When Ge2As2Te5 (P-3m1, trigonal) is calculated with r2SCAN+rVV10, the bulk modulus is 40 GPa.
When CaSO4 (Cmcm) is measured, the bulk modulus is 56 GPa (anhydrite). When anhydrite (CaSO4) is calculated with r2SCAN meta-GGA, the bulk modulus is 69 GPa.